DFT results

We ran r²SCAN on a Ba dopant on a K site (BaK) (12-fold site) in CrK3O8 [I-42m] (on 1 of 6 sublattice sites) (remark: doubtful) and found that its substitution energy is -1.7 eV.

We ran v2-sregTM on a (100) slab of Pt2YSi [Pnma] (7.3 Å thick film) and found that its electron work function is 4.9 eV.